First-principles data

w-aluminum nitride, substitutional Ag impurity at the Al site, ground-state structure at each charge state q by HSE06 hybrid DFT (remark: not checked against measurements) -> lowest principal value of the elastic dipole (positive if it expands the crystal) (charge -1, Fermi level at the valence band top) 3.8 eV, middle principal value of the elastic dipole (positive if it expands the crystal) (charge -1, Fermi level at the valence band top) 18.1 eV, highest principal value of the elastic dipole (positive if it expands the crystal) (charge -1, Fermi level at the valence band top) 18.1 eV
α-Al2O3 (space group R-3c), Si on Al's site next to a vacancy of O, in its lowest form at each charge by HSE06 hybrid DFT (remark: the supercell may bias an open shell's anisotropy; not checked against measurements) -> lowest principal value of the elastic dipole (positive if it expands the crystal) (charge -2, Fermi level at the valence band top) 4.2 eV, middle principal value of the elastic dipole (positive if it expands the crystal) (charge -2, Fermi level at the valence band top) 21.1 eV, highest principal value of the elastic dipole (positive if it expands the crystal) (charge -2, Fermi level at the valence band top) 37.5 eV